Simulation summary

An O atom (bonded to 1 Ga and 3 Zn; 3.69 Å from the defect) at interstitial H (charge -1; as a hydroxyl; nearest metals Zn at 2.4 Å, Zn at 2.4 Å, Zn at 2.5 Å, Zn at 2.5 Å and Ga at 2.6 Å) in low-density a-InGaZnO4 model with ρ = 4.75 g·cm⁻³ was studied in LAK on r²SCAN geometries (remark: such values missed their lab check; a learned potential made the glass; it may ionize in a larger cell; metals trap two of the electrons, and in HSE06 such forms are almost never as stable as charge +1), where its nuclear quadrupole coupling constant C_Q of ¹⁷O equals 1.80 MHz.